Relaxed structures from a DFT study of interstitial Au in Mg3CdTe4 (P-43m)

They can include metastable forms and reference structures, such as a clean host or a free molecule. Learned potentials proposed many of the starting structures, and made any amorphous part.

A periodic cell (AuCd6Mg18Te24, net moment 1 μB), relaxed in r2SCAN+rVV10 with forces of up to 0.10 eV/Å left:
49
Lattice="6.4584 -6.4584 6.4584 6.4584 -6.4584 -6.4584 6.4584 12.9167 0" pbc="T T T"
Te 7.949 -4.958 -4.958
Te 8.122 1.613 -4.757
Te 11.248 4.765 -4.823
Mg 9.665 -6.344 -3.21
Au 9.67 -3.259 -3.219
Mg 6.557 -3.234 -3.224
Mg 12.803 -3.202 -3.19
Mg 9.703 -0.069 -3.188
Mg 12.924 3.219 -3.216
Mg 9.724 6.475 -3.234
Te 8.111 -8.077 -1.652
Te 8.123 4.815 -1.686
Te 4.855 -4.794 -1.646
Te 14.53 -1.644 -1.644
Te 11.285 1.622 -1.623
Te 4.772 1.698 -1.62
Te 11.398 -4.941 -1.492
Te 7.969 -1.5 -1.509
Cd 6.572 6.588 -0.153
Mg 9.694 -3.205 -0.092
Mg 9.688 -9.68 -0.005
Cd 6.503 -6.419 -0.025
Mg 16.102 -3.26 -0.01
Mg 3.265 -3.199 -0.002
Cd 12.932 0.004 0.004
Mg 9.688 3.235 -0.001
Cd 13.053 -6.607 0.139
Cd 6.33 0.163 0.139
Mg 3.21 3.23 0.119
Te 4.922 4.956 1.529
Te 8.123 -4.783 1.613
Te 11.267 -1.629 1.606
Te 14.575 1.626 1.627
Te 11.288 4.848 1.599
Te 8.12 8.134 1.616
Te 11.28 -8.141 1.693
Te 4.783 -1.593 1.698
Te 8.077 1.715 1.702
Mg 9.693 -6.43 3.224
Mg 6.461 -3.223 3.218
Mg 12.892 -3.221 3.214
Mg 9.666 -0.005 3.211
Mg 12.908 3.23 3.165
Mg 9.661 6.431 3.194
Te 8.136 -1.683 4.825
Te 11.252 1.676 4.762
Te 14.573 4.786 4.766
Te 11.242 8.099 4.772
Cd 12.771 6.296 6.302

A periodic cell (AuCd6Mg18Te24, charge +1), relaxed in HSE06:
49
Lattice="6.4584 -6.4584 6.4584 6.4584 -6.4584 -6.4584 6.4584 12.9167 0" pbc="T T T"
Te 7.97 -4.879 -4.889
Te 8.086 1.641 -4.844
Te 11.322 4.78 -4.838
Au 10.202 -3.743 -3.781
Mg 9.736 6.437 -3.265
Mg 9.661 -6.522 -3.227
Mg 6.411 -3.231 -3.222
Mg 9.681 0.037 -3.229
Mg 12.938 3.18 -3.236
Te 1.715 -1.711 -1.697
Te 8.095 -1.643 -1.666
Te 8.171 4.745 -1.701
Te 14.595 -1.649 -1.635
Te 4.839 1.617 -1.641
Te 11.308 1.607 -1.633
Te 14.559 4.776 -1.639
Te 11.296 8.054 -1.632
Te 11.323 -4.87 -1.545
Cd 6.677 6.531 -0.203
Mg 3.225 3.226 -0.075
Mg 3.271 -3.266 0.013
Mg 16.173 -3.258 -0.01
Mg 9.672 -3.213 0.018
Cd 6.47 -0.005 -0.001
Cd 12.947 -0.026 -0.021
Mg 9.732 3.195 0.012
Mg 16.158 3.19 -0.01
Cd 12.94 6.422 -0.02
Cd 13.07 -6.624 0.076
Te 11.268 -8.098 1.615
Te 8.09 -4.839 1.609
Te 4.832 -1.631 1.625
Te 11.291 -1.628 1.613
Te 8.095 1.632 1.626
Te 14.583 1.586 1.612
Te 11.321 4.797 1.623
Te 4.875 4.942 1.562
Te 8.128 8.055 1.635
Mg 9.698 -6.434 3.205
Mg 6.452 -3.257 3.187
Mg 12.889 -3.237 3.206
Mg 9.716 0.014 3.193
Mg 12.952 3.185 3.182
Mg 6.518 3.252 3.232
Mg 9.73 6.416 3.211
Te 8.119 -1.659 4.748
Te 4.845 -4.843 4.805
Te 11.311 1.619 4.807
Cd 12.845 6.246 6.253

A periodic cell (AuCd6Mg18Te24, net moment 1 μB), relaxed in HSE06:
49
Lattice="6.4584 -6.4584 6.4584 6.4584 -6.4584 -6.4584 6.4584 12.9167 0" pbc="T T T"
Te 7.963 -4.954 -4.949
Te 11.252 4.774 -4.846
Te 8.127 1.596 -4.748
Mg 9.74 6.485 -3.257
Mg 9.651 -6.362 -3.195
Mg 6.568 -3.248 -3.204
Au 9.693 -3.233 -3.243
Mg 12.802 -3.21 -3.201
Mg 9.727 -0.095 -3.194
Mg 12.913 3.23 -3.225
Te 8.144 4.823 -1.693
Te 8.085 -8.075 -1.631
Te 4.859 -4.806 -1.631
Te 14.517 -1.65 -1.633
Te 11.289 1.618 -1.626
Te 4.789 1.682 -1.615
Te 11.388 -4.944 -1.494
Te 7.992 -1.52 -1.498
Cd 6.6 6.605 -0.172
Mg 9.69 -3.23 -0.059
Mg 9.696 -9.671 -0.009
Mg 16.095 -3.273 -0.004
Mg 3.277 -3.184 -0.005
Cd 12.925 -0.001 0.012
Mg 9.676 3.214 -0.006
Cd 12.912 6.459 0.009
Cd 13.043 -6.607 0.144
Cd 6.338 0.141 0.147
Mg 3.233 3.229 0.116
Te 4.955 4.959 1.509
Te 8.102 -4.813 1.617
Te 11.274 -1.644 1.618
Te 14.569 1.632 1.615
Te 11.262 4.832 1.614
Te 8.12 8.147 1.613
Te 11.293 -8.148 1.699
Te 4.79 -1.598 1.71
Te 8.079 1.691 1.702
Mg 9.702 -6.432 3.221
Mg 6.47 -3.232 3.227
Mg 12.907 -3.227 3.228
Mg 9.675 -0.023 3.222
Mg 12.915 3.233 3.169
Mg 9.635 6.436 3.203
Te 8.133 -1.685 4.841
Te 11.26 1.67 4.767
Te 14.574 4.793 4.765
Te 11.234 8.095 4.768
Cd 12.778 6.313 6.289

A periodic cell (AuCd6Mg18Te24, charge -1), relaxed in HSE06:
49
Lattice="6.4584 -6.4584 6.4584 6.4584 -6.4584 -6.4584 6.4584 12.9167 0" pbc="T T T"
Te 7.887 -4.881 -4.845
Te 11.268 -1.45 -4.822
Te 8.116 1.623 -4.811
Te 11.211 4.751 -4.826
Mg 9.818 -6.34 -3.364
Mg 6.412 -3.275 -3.193
Mg 9.695 0.056 -3.173
Mg 12.941 3.256 -3.23
Mg 9.652 6.42 -3.246
Te 4.836 1.586 -1.785
Te 8.167 -8.039 -1.722
Te 8.138 -1.699 -1.656
Te 14.475 -1.712 -1.707
Te 17.672 1.576 -1.652
Te 11.323 1.678 -1.614
Te 8.069 4.807 -1.621
Te 11.237 8.029 -1.633
Te 8.083 11.263 -1.627
Te 11.302 -4.883 -1.417
Cd 6.497 -6.488 -0.059
Mg 16.09 -3.254 -0.048
Cd 6.51 -0.064 -0.026
Cd 19.264 -0.073 -0.021
Cd 12.931 -0.031 -0.039
Mg 9.719 3.248 0.013
Mg 16.113 3.221 -0.048
Cd 6.462 6.517 -0.022
Mg 9.688 9.65 -0.004
Cd 12.951 -6.552 0.098
Mg 9.691 -3.252 0.088
Mg 3.299 3.122 0.123
Au 4.899 1.593 1.536
Te 11.245 -8.184 1.647
Te 8.051 -4.862 1.647
Te 4.885 -1.815 1.632
Te 11.295 -1.602 1.643
Te 8.242 1.598 1.641
Te 14.545 1.616 1.607
Te 11.314 4.848 1.627
Te 8.093 8.1 1.64
Mg 6.307 3.109 3.145
Mg 9.668 -6.502 3.179
Mg 12.916 -3.237 3.182
Mg 12.927 3.227 3.204
Mg 9.634 6.407 3.21
Mg 6.483 -3.295 3.308
Mg 9.697 -0.048 3.292
Te 11.286 1.662 4.798
Te 8.141 -1.716 4.9

A periodic cell (AuCd6Mg18Te24, charge +3), relaxed in HSE06 with forces of up to 0.13 eV/Å left:
49
Lattice="6.4584 -6.4584 6.4584 6.4584 -6.4584 -6.4584 6.4584 12.9167 0" pbc="T T T"
Te 8.479 -4.852 -4.865
Te 8.232 1.611 -4.804
Te 11.419 4.947 -4.787
Mg 9.707 -0.14 -3.253
Mg 6.541 -3.269 -3.205
Mg 12.876 3.197 -3.207
Mg 9.745 6.514 -3.21
Mg 9.592 -6.521 -2.804
Mg 13.008 -3.159 -2.818
Te 4.807 1.637 -1.97
Te 11.225 1.555 -1.661
Te 8.127 4.79 -1.736
Te 4.85 -4.764 -1.582
Te 8.185 -1.746 -1.626
Te 14.673 -1.526 -1.488
Te 14.426 4.719 -1.477
Te 11.281 -4.816 -1.391
Cd 6.43 -0.022 -0.455
Mg 3.226 3.26 -0.419
Cd 6.688 6.579 -0.212
Mg 3.154 -3.155 -0.058
Mg 9.589 3.182 -0.075
Cd 12.917 0.077 0.035
Mg 16.267 -3.166 0.098
Mg 16.142 3.165 0.058
Cd 12.756 6.396 0.076
Cd 12.957 -6.46 0.175
Mg 9.657 -3.235 0.198
Te 11.355 -8.209 1.644
Te 7.944 -4.835 1.637
Te 11.242 -1.519 1.644
Te 7.693 1.628 1.65
Te 4.882 4.413 1.589
Te 8.113 8.118 1.648
Te 4.763 -1.271 1.652
Au 4.835 1.596 1.739
Te 14.552 1.625 1.695
Te 11.143 4.694 1.653
Mg 9.634 -6.528 3.037
Mg 12.968 -3.169 3.051
Mg 6.454 -3.122 3.203
Mg 9.605 0.03 3.225
Mg 12.86 3.173 3.224
Mg 9.73 6.474 3.226
Te 14.55 4.817 4.707
Te 4.854 -4.739 4.79
Te 7.994 -1.522 4.793
Te 11.222 1.604 4.859
Cd 12.912 6.4 6.264

A periodic cell (AuCd6Mg18Te24, charge +2, net moment 1 μB), relaxed in HSE06 with forces of up to 0.14 eV/Å left:
49
Lattice="6.4584 -6.4584 6.4584 6.4584 -6.4584 -6.4584 6.4584 12.9167 0" pbc="T T T"
Te 11.29 4.875 -4.878
Te 8.041 -4.802 -4.836
Te 11.23 -1.627 -4.805
Te 7.985 1.613 -4.736
Mg 9.739 -6.373 -3.304
Mg 6.467 -3.109 -3.32
Mg 12.888 -3.193 -3.227
Mg 9.652 -0.007 -3.215
Mg 12.854 3.102 -3.24
Mg 9.495 6.445 -3.244
Au 12.215 5.914 -2.543
Te 8.125 -8.059 -1.673
Te 17.688 1.672 -1.667
Te 11.256 -4.792 -1.636
Te 4.781 -4.67 -1.634
Te 8.033 -1.608 -1.629
Te 14.519 -1.614 -1.584
Te 11.215 1.642 -1.604
Te 4.744 1.65 -1.621
Te 8.014 4.824 -1.614
Cd 12.889 -6.426 -0.03
Mg 15.945 -3.355 0.008
Mg 9.665 -3.181 -0.037
Cd 12.834 -0.022 0.007
Cd 6.427 0.06 -0.025
Mg 9.607 3.231 0.011
Mg 3.185 3.273 0
Cd 6.359 6.442 -0.001
Mg 16.14 3.124 0.082
Mg 9.479 9.78 0.135
Cd 6.468 -6.437 0.178
Te 11.198 -8.052 1.582
Te 8.079 -4.754 1.647
Te 4.798 -1.624 1.588
Te 11.206 -1.61 1.648
Te 8.035 1.654 1.648
Te 11.222 4.829 1.63
Te 14.438 1.66 1.652
Te 8.039 8.026 1.654
Mg 9.658 -6.438 3.232
Mg 6.413 -3.163 3.235
Mg 9.631 0.039 3.237
Mg 12.808 -3.201 3.254
Mg 12.816 3.252 3.264
Mg 9.658 6.436 3.264
Te 8.051 -1.605 4.826
Te 14.508 4.83 4.792
Te 11.218 1.667 4.872
Cd 6.478 -6.369 6.355

A periodic cell (AuCd6Mg18Te24, charge +2, net moment 1 μB), relaxed in DD-RSH-CAM with forces of up to 0.12 eV/Å left:
49
Lattice="6.4584 -6.4584 6.4584 6.4584 -6.4584 -6.4584 6.4584 12.9167 0" pbc="T T T"
Te 11.281 4.866 -4.866
Te 8.048 -4.796 -4.83
Te 11.224 -1.634 -4.792
Te 7.998 1.619 -4.74
Mg 9.737 -6.371 -3.296
Mg 6.485 -3.092 -3.323
Mg 12.866 3.082 -3.251
Mg 9.449 6.402 -3.283
Mg 12.887 -3.197 -3.222
Mg 9.65 -0.004 -3.213
Au 12.234 5.957 -2.56
Te 8.11 -8.063 -1.681
Te 17.678 1.675 -1.67
Te 11.251 -4.786 -1.636
Te 4.772 -4.661 -1.649
Te 8.045 -1.606 -1.627
Te 14.525 -1.614 -1.588
Te 11.218 1.648 -1.615
Te 4.745 1.655 -1.624
Te 8.01 4.81 -1.615
Cd 12.887 -6.427 -0.026
Mg 15.949 -3.363 -0.009
Mg 9.671 -3.178 -0.033
Cd 12.827 -0.028 0.006
Cd 6.427 0.063 -0.017
Mg 9.61 3.225 0.004
Mg 3.189 3.271 0
Cd 6.352 6.435 0.003
Mg 16.144 3.129 0.08
Mg 9.488 9.791 0.126
Cd 6.496 -6.464 0.222
Te 11.19 -8.055 1.594
Te 4.794 -1.623 1.599
Te 11.206 4.819 1.638
Te 8.05 8.031 1.639
Te 8.082 -4.734 1.658
Te 11.206 -1.614 1.658
Te 8.045 1.663 1.653
Te 14.439 1.676 1.655
Mg 9.657 -6.43 3.238
Mg 6.41 -3.157 3.245
Mg 12.811 -3.212 3.245
Mg 9.625 0.031 3.237
Mg 12.809 3.255 3.272
Mg 9.65 6.441 3.26
Te 8.054 -1.611 4.83
Te 14.507 4.831 4.787
Te 11.214 1.66 4.859
Cd 6.478 -6.363 6.357

A periodic cell (AuCd6Mg18Te24, charge +1), relaxed in DD-RSH-CAM:
49
Lattice="6.4584 -6.4584 6.4584 6.4584 -6.4584 -6.4584 6.4584 12.9167 0" pbc="T T T"
Te 7.973 -4.879 -4.888
Te 8.089 1.643 -4.84
Te 11.318 4.776 -4.836
Au 10.198 -3.739 -3.777
Mg 9.736 6.435 -3.266
Mg 9.658 -6.527 -3.224
Mg 6.407 -3.235 -3.223
Mg 9.684 0.041 -3.231
Mg 12.937 3.18 -3.238
Te 1.717 -1.714 -1.7
Te 8.103 -1.65 -1.673
Te 8.173 4.743 -1.704
Te 14.602 -1.651 -1.636
Te 4.836 1.622 -1.645
Te 11.305 1.612 -1.636
Te 14.561 4.768 -1.64
Te 11.29 8.057 -1.635
Te 11.324 -4.87 -1.548
Cd 6.673 6.531 -0.2
Mg 3.222 3.229 -0.08
Mg 3.27 -3.264 0.013
Mg 16.173 -3.259 -0.009
Mg 9.674 -3.215 0.02
Cd 6.472 -0.006 -0.003
Cd 12.948 -0.026 -0.02
Mg 9.731 3.197 0.011
Mg 16.16 3.189 -0.009
Cd 12.939 6.421 -0.019
Cd 13.068 -6.621 0.075
Te 11.265 -8.102 1.619
Te 8.093 -4.835 1.614
Te 4.829 -1.634 1.628
Te 11.288 -1.632 1.618
Te 8.097 1.636 1.629
Te 14.587 1.59 1.616
Te 11.317 4.793 1.627
Te 4.875 4.94 1.562
Te 8.132 8.06 1.637
Mg 9.698 -6.436 3.205
Mg 6.451 -3.257 3.189
Mg 12.891 -3.236 3.206
Mg 9.717 0.015 3.194
Mg 12.952 3.185 3.182
Mg 6.523 3.255 3.234
Mg 9.728 6.418 3.209
Te 8.121 -1.66 4.743
Te 4.84 -4.841 4.801
Te 11.308 1.624 4.802
Cd 12.846 6.249 6.256

A periodic cell (AuCd6Mg18Te24, net moment 1 μB), relaxed in DD-RSH-CAM:
49
Lattice="6.4584 -6.4584 6.4584 6.4584 -6.4584 -6.4584 6.4584 12.9167 0" pbc="T T T"
Te 7.967 -4.95 -4.945
Te 11.249 4.771 -4.843
Te 8.128 1.602 -4.747
Mg 9.739 6.484 -3.258
Mg 9.651 -6.371 -3.195
Mg 6.557 -3.248 -3.203
Au 9.694 -3.233 -3.243
Mg 12.812 -3.209 -3.202
Mg 9.727 -0.085 -3.194
Mg 12.913 3.23 -3.227
Te 8.147 4.82 -1.695
Te 8.087 -8.082 -1.632
Te 4.851 -4.806 -1.633
Te 14.523 -1.652 -1.634
Te 11.288 1.625 -1.627
Te 4.788 1.684 -1.62
Te 11.384 -4.94 -1.498
Te 7.997 -1.525 -1.503
Cd 6.598 6.604 -0.17
Mg 9.697 -9.673 -0.009
Mg 16.097 -3.273 -0.004
Mg 3.275 -3.184 -0.005
Mg 9.69 -3.231 -0.05
Cd 12.926 0 0.013
Mg 9.675 3.216 -0.006
Cd 12.911 6.458 0.01
Cd 13.041 -6.604 0.142
Cd 6.342 0.138 0.143
Mg 3.233 3.229 0.106
Te 4.952 4.955 1.512
Te 8.103 -4.812 1.623
Te 11.272 -1.645 1.624
Te 14.574 1.636 1.62
Te 11.258 4.828 1.619
Te 8.123 8.151 1.616
Te 11.288 -8.15 1.7
Te 4.789 -1.603 1.711
Te 8.084 1.693 1.702
Mg 9.702 -6.434 3.223
Mg 6.468 -3.232 3.229
Mg 12.908 -3.226 3.228
Mg 9.675 -0.021 3.223
Mg 12.915 3.232 3.169
Mg 9.634 6.438 3.201
Te 8.136 -1.687 4.835
Te 11.257 1.674 4.763
Te 14.577 4.789 4.761
Te 11.229 8.098 4.765
Cd 12.779 6.314 6.29

A periodic cell (AuCd6Mg18Te24, charge -1), relaxed in DD-RSH-CAM:
49
Lattice="6.4584 -6.4584 6.4584 6.4584 -6.4584 -6.4584 6.4584 12.9167 0" pbc="T T T"
Te 7.89 -4.876 -4.839
Te 11.261 -1.453 -4.817
Te 8.122 1.627 -4.807
Te 11.208 4.747 -4.82
Mg 9.818 -6.341 -3.365
Mg 6.409 -3.277 -3.192
Mg 9.695 0.056 -3.171
Mg 12.943 3.258 -3.229
Mg 9.652 6.422 -3.247
Te 4.831 1.589 -1.791
Te 8.172 -8.04 -1.725
Te 8.141 -1.706 -1.66
Te 14.48 -1.715 -1.713
Te 17.667 1.578 -1.656
Te 11.321 1.685 -1.618
Te 8.075 4.804 -1.628
Te 11.232 8.031 -1.636
Te 8.088 11.261 -1.63
Te 11.297 -4.88 -1.423
Cd 6.497 -6.488 -0.058
Mg 16.09 -3.253 -0.047
Cd 6.51 -0.064 -0.027
Cd 19.265 -0.073 -0.02
Cd 12.931 -0.032 -0.041
Mg 9.72 3.249 0.014
Mg 16.113 3.221 -0.048
Cd 6.462 6.516 -0.024
Mg 9.688 9.65 -0.004
Cd 12.951 -6.552 0.097
Mg 9.691 -3.253 0.088
Mg 3.299 3.121 0.123
Au 4.899 1.593 1.536
Te 4.883 -1.819 1.635
Te 11.288 -1.605 1.648
Te 8.248 1.602 1.645
Te 14.548 1.62 1.609
Te 11.31 4.844 1.633
Te 8.095 8.105 1.643
Te 11.243 -8.188 1.65
Te 8.054 -4.857 1.654
Mg 6.307 3.109 3.144
Mg 9.668 -6.502 3.177
Mg 12.916 -3.237 3.182
Mg 12.928 3.228 3.204
Mg 9.634 6.408 3.209
Mg 6.48 -3.296 3.308
Mg 9.697 -0.048 3.294
Te 11.284 1.669 4.794
Te 8.144 -1.722 4.895

A periodic cell (AuCd6Mg18Te24, charge +3), relaxed in DD-RSH-CAM:
49
Lattice="6.4584 -6.4584 6.4584 6.4584 -6.4584 -6.4584 6.4584 12.9167 0" pbc="T T T"
Te 8.466 -4.843 -4.868
Te 8.235 1.615 -4.793
Te 11.415 4.941 -4.784
Mg 9.716 -0.143 -3.256
Mg 6.551 -3.275 -3.205
Mg 12.878 3.199 -3.204
Mg 9.747 6.517 -3.215
Mg 9.592 -6.515 -2.826
Mg 13.006 -3.168 -2.837
Te 4.809 1.636 -1.962
Te 11.224 1.561 -1.664
Te 8.127 4.798 -1.739
Te 4.852 -4.764 -1.586
Te 8.192 -1.747 -1.629
Te 14.663 -1.536 -1.493
Te 14.44 4.72 -1.485
Te 11.275 -4.813 -1.405
Cd 6.437 -0.025 -0.435
Mg 3.225 3.259 -0.415
Cd 6.669 6.572 -0.2
Mg 3.167 -3.155 -0.053
Mg 9.589 3.189 -0.085
Cd 12.912 0.076 0.04
Mg 16.258 -3.164 0.097
Mg 16.146 3.17 0.06
Cd 12.762 6.391 0.073
Cd 12.956 -6.457 0.178
Mg 9.653 -3.238 0.199
Te 7.951 -4.836 1.648
Te 7.731 1.634 1.648
Te 4.886 4.429 1.584
Te 11.356 -8.212 1.656
Te 11.233 -1.528 1.655
Te 4.761 -1.292 1.654
Au 4.828 1.606 1.719
Te 14.554 1.632 1.698
Te 11.135 4.694 1.656
Te 8.114 8.123 1.652
Mg 9.635 -6.534 3.044
Mg 12.969 -3.168 3.057
Mg 6.445 -3.123 3.198
Mg 9.602 0.028 3.233
Mg 12.856 3.177 3.22
Mg 9.721 6.473 3.231
Te 14.555 4.805 4.709
Te 4.845 -4.739 4.787
Te 7.991 -1.53 4.792
Te 11.214 1.615 4.856
Cd 12.917 6.403 6.265

A periodic cell (AuCd6Mg18Te24, net moment 1 μB), relaxed in HSE06:
49
Lattice="6.4584 -6.4584 6.4584 6.4584 -6.4584 -6.4584 6.4584 12.9167 0" pbc="T T T"
Te 7.956 -4.949 -4.951
Te 8.119 1.612 -4.76
Te 11.249 4.77 -4.826
Mg 9.666 -6.359 -3.213
Au 9.671 -3.259 -3.219
Mg 6.542 -3.235 -3.223
Mg 12.82 -3.204 -3.191
Mg 9.705 -0.059 -3.187
Mg 12.922 3.222 -3.219
Mg 9.72 6.473 -3.236
Te 8.121 4.816 -1.682
Te 8.109 -8.078 -1.649
Te 4.849 -4.798 -1.643
Te 14.533 -1.642 -1.641
Te 11.286 1.626 -1.62
Te 4.776 1.692 -1.623
Te 11.392 -4.935 -1.501
Te 7.978 -1.511 -1.516
Mg 9.695 -3.207 -0.076
Cd 6.567 6.581 -0.145
Mg 9.689 -9.681 -0.004
Cd 6.498 -6.422 -0.025
Mg 16.104 -3.26 -0.008
Mg 3.26 -3.2 -0.001
Cd 12.931 0.005 0.002
Mg 9.689 3.24 0
Cd 13.049 -6.6 0.132
Cd 6.336 0.154 0.131
Mg 3.213 3.23 0.105
Te 4.919 4.949 1.536
Te 8.117 -4.788 1.615
Te 11.271 -1.627 1.609
Te 14.57 1.626 1.624
Te 11.29 4.849 1.6
Te 8.115 8.132 1.617
Te 11.281 -8.136 1.688
Te 4.789 -1.597 1.692
Te 8.079 1.708 1.694
Mg 9.69 -6.433 3.224
Mg 6.46 -3.224 3.221
Mg 12.895 -3.221 3.216
Mg 9.67 -0.002 3.213
Mg 12.908 3.231 3.167
Mg 9.661 6.434 3.193
Te 8.134 -1.679 4.824
Te 11.257 1.674 4.768
Te 14.569 4.789 4.771
Te 11.241 8.098 4.774
Cd 12.775 6.305 6.307

A periodic cell (AuCd6Mg18Te24, net moment 1 μB), relaxed in DD-RSH-CAM with forces of up to 0.10 eV/Å left:
49
Lattice="6.4584 -6.4584 6.4584 6.4584 -6.4584 -6.4584 6.4584 12.9167 0" pbc="T T T"
Te 7.961 -4.944 -4.947
Te 8.121 1.618 -4.757
Te 11.246 4.766 -4.824
Mg 9.666 -6.372 -3.213
Au 9.672 -3.259 -3.221
Mg 6.528 -3.236 -3.223
Mg 12.832 -3.204 -3.192
Mg 9.705 -0.047 -3.187
Mg 12.921 3.222 -3.221
Mg 9.72 6.47 -3.238
Te 8.111 -8.085 -1.65
Te 8.125 4.813 -1.685
Te 4.841 -4.797 -1.645
Te 14.54 -1.644 -1.642
Te 11.285 1.632 -1.622
Te 4.775 1.693 -1.63
Te 11.387 -4.929 -1.506
Te 7.984 -1.518 -1.522
Mg 9.695 -3.208 -0.063
Cd 6.566 6.581 -0.144
Mg 9.689 -9.682 -0.004
Cd 6.496 -6.423 -0.024
Mg 16.106 -3.26 -0.007
Mg 3.258 -3.199 -0.001
Cd 12.933 0.005 0.004
Mg 9.688 3.24 0
Cd 13.044 -6.594 0.128
Cd 6.342 0.149 0.126
Mg 3.213 3.23 0.09
Te 4.914 4.943 1.54
Te 8.119 -4.786 1.622
Te 11.269 -1.628 1.616
Te 14.575 1.63 1.629
Te 11.281 4.842 1.609
Te 8.118 8.137 1.619
Te 11.275 -8.138 1.689
Te 4.788 -1.602 1.693
Te 8.085 1.71 1.696
Mg 9.689 -6.435 3.225
Mg 6.458 -3.224 3.222
Mg 12.897 -3.22 3.218
Mg 9.671 0 3.214
Mg 12.91 3.231 3.169
Mg 9.66 6.438 3.194
Te 8.136 -1.68 4.817
Te 11.253 1.679 4.764
Te 14.571 4.786 4.768
Te 11.237 8.103 4.771
Cd 12.778 6.31 6.31
